Calculations on Mn on Ga's site in InGaZnO4 (P2/m) (Ga and Zn ordered in rows, charge +2, spin 1, about Cs symmetry, nucleus: Zn with 4 O at 1.95 to 2.12 Å, 3.38 Å from the atom with the most spin, mean of 2 alike) with HSE06 hybrid DFT (remark: the isotropic part lacks core polarization) yield a ⁶⁷Zn isotropic hyperfine interaction A_iso of 2.76 MHz and a ⁶⁷Zn dipolar hyperfine coupling T (A∥ = a_iso + 2T) of -0.25 MHz.